With SevenNet-0 (machine-learned potential), we obtain for Na₃AgCl₃Br (space group Pm3̄m, No. 221) a formation energy from the elements of -1.49 eV/atom. Calculations on CdI2-type SnSe₂ (+4.5% [112̄0]/[11̄00] shear strain) with rVV10 yield an E_strained − E_unstrained of 5.476 meV per atom and a shearing stress of 1.443 GPa. Calculations on 2H-TaSe₂ (-0.8% axial strain in the [11̄00] direction) with rVV10 yield a minimum optical phonon frequency ω_min at the Γ point (imaginary modes negative) of 15.54 cm^-1. With DFT (r2SCAN), we obtain for Zn₂Sb (space group P6₃/mmc, No. 194) an atomic volume of 20.3 Å³ per atom. With hybrid DFT (HSE06), we obtain for VGeO₄ (space group I4̄, No. 82) (-3% axial strain in the [001] direction) a highest spin magnetic moment among all atomic sites of 0.798 Bohr magnetons. With hybrid DFT (HSE06), we obtain for CaLa2PtN (space group P4/mmm) a theoretical E_g of 0.00 eV. Calculations on MgZnHgO₃ (space group P2/m, No. 10) with GAM yield a formation energy from the elements of -1.12 eV/atom. Calculations on Pd₈Au₂AlIn (space group P1̄, No. 2) with SG4 yield a formation energy from the elements of -0.38 eV/atom. With PET-MAD-S 1.6 (machine-learned potential), we obtain for RbLiGeF6 (space group P312) a formation energy from the elements of -2.99 eV/atom. With DFT (r2SCAN), we obtain for Ca₃Al₂GaSi₂TaO₁₄ (space group C2, No. 5) a theoretical E_g of 5.10 eV. Calculations on CsSrInI₆ (space group P312, No. 149) with DFT (PBEsol) yield a mean electronic dielectric constant ε_∞ of 3.462 and a zero-frequency electronic refractive index (directional average) of 1.861. Calculations on AuIrO2 (space group P63/mmc) with SG4 (remark: doubtful) yield a mean electronic dielectric constant ε_∞ of 13.57 and a zero-frequency electronic refractive index (directional average) of 3.683.